Simulation summary

crystal, symmetry, system, functional, remark, result
Hf2Cr2C3, "C2/m, No. 12", -, r2SCAN, -, magnetization M 0.00 μB per atom
Ag7InAl8S16, "I-4, No. 82", -, r2SCAN, -, calculated density 3.81 g/cm^3; energy above the convex hull of competing phases 48 meV/atom; energy of cohesion 3.95 eV/atom
Tl3Te2S4, "C2/c, No. 15", -, r²SCAN+rVV10, -, magnetization M 0.00 μB per atom
CaHf2Ir3(110) surface, "P4/mmm, No. 123", -, the study of adsorption in HSE06 (starting from r²SCAN's structures), -, adsorption energy E_ads of CO calculated with the HSE06 hybrid functional -2.607 eV
Mg2RhGe, "F-43m, No. 216", -, r2SCAN, -, calculated bandgap energy 0.00 eV
HoU2Ni9, "R-3m, No. 166", -, r2SCAN, 4f moments left out, maximum on-site magnetic moment 1.70 Bohr magnetons; magnetisation μ_0M 0.00 T; Fermi-level spin polarization magnitude 0.00 %; energy change from FM to the most stable non-FM ordering -8 meV per magnetic atom
Pd2Se, "Pnma, No. 62", -, r2SCAN, -, formation enthalpy -0.18 eV/atom
MgGa2GeN4, "Pmn2_1, No. 31", "ion: Cu, by: interstitial, directions: 1", "HSE06 (on a learned potential's structures, which DFT didn't relax again where its forces were small, with any size correction from that potential's own relaxations, and in HSE06's lattice)", -, copper interstitial migration energy along the most favorable pathway (HSE06) 0.291 eV